Crystal & Symmetry & Case & Functional & Remark & Result \\
\hline
Ti_Mo defect in freestanding single-layer 2H-MoS2 at +4% biaxial strain & - & - & dielectric-dependent range-separated hybrid r2SCAN & - & stable charge state, max. 0.00 e; lower limit of the stable charge-state range -1 e \\
CdTe & - & substitutional Ge on the Cd site & r2SCAN+rVV10 with HSE06 band edges & a further charge may be stable & most positive stable charge 2 e; lower limit of the stable charge states 0.00 e \\
Bi3SbTe6 & R-3m, rhombohedral & substitutional Ge on the Te site, ordered alloy, 6c site with 3 Bi nearest neighbors at an average distance of 3.07 Å & DD-RSH-CAM & a charge may not be stable; a further charge may be stable; this method missed its lab check & most positive stable charge 4 e; lower limit of the stable charge states -2 e \\
Aurivillius-phase SrBi2Ta2O9 & Cmc21 & P on O's site, on the 8b site with 1 Ta neighbours at a mean 1.89 Å & r2SCAN with HSE06 band edges & this method missed its lab check & most positive stable charge 7 e; lower limit of the stable charge states -1 e \\
GaAlSb2 & P-4m2, tetragonal & substitutional Sn on the Al site, ordered phase of the alloy & r2SCAN+rVV10 with HSE06 band edges & this method missed its lab check & most positive stable charge 1 e; lower limit of the stable charge states 0.00 e \\
CuAu-I GaAlAs2 & - & substitutional vanadium on the Al site, ordered phase of the alloy & hybrid DFT (HSE06) & this method missed its lab check & most positive stable charge 0.00 e; lower limit of the stable charge states -1 e \\
Ga7AlAs8 & F-43m & interstitial K, an ordered alloy & hybrid DFT (HSE06) & a lower state may be missing; this method missed its lab check & most positive stable charge 1 e; lower limit of the stable charge states 0.00 e \\
1T-HfS2 & P-3m1, trigonal & substitutional B on the S site & r2SCAN+rVV10 with HSE06 band edges & a further charge may be stable & most positive stable charge 5 e \\
Mg3CdTe4 & P-43m, cubic & substitutional Sn on the Te site, ordered phase of the alloy & hybrid DFT (HSE06) & a further charge may be stable & most positive stable charge 4 e; lower limit of the stable charge states -2 e \\
GaAl3P4 & P-43m & interstitial F, an ordered alloy & hybrid DFT (HSE06) & a lower state may be missing; this method missed its lab check & most positive stable charge 1 e; lower limit of the stable charge states -1 e \\
ScAl7N8 & Cm & Pd on Sc's site, an ordered alloy & DD-RSH-CAM & a charge may not be stable; the carriers may be the host's own & most positive stable charge 3 e \\
InAlP2 & P-4m2, tetragonal & Ag interstitial defect & r2SCAN with HSE06 band edges & a lower state may be missing; a further charge may be stable & most positive stable charge 1 e; lower limit of the stable charge states -1 e \\